According to DFT-PBEsol, Ni_Co× (site 3 of 4) in Fe8Co7Ni intermetallic (space group I4/mmm) (supercell size: 32 atoms) has an electronic DOS in a window of about ±0.4 eV centered on the Fermi energy of 0.958 states/eV per atom, a spin polarization around the Fermi energy of -66.45 %, a total magnetic moment per cell of 67.94 μ_B and a largest atomic spin magnetic moment of 2.744 μ_B.